DFT results

| Compound | Space group | Method | Energy separation between the two highest valence bands [eV] |
|---|---|---|---|
| BaIn₄Te₇ | Pmn2₁, No. 31 | r2SCAN+rVV10 | 0.00 |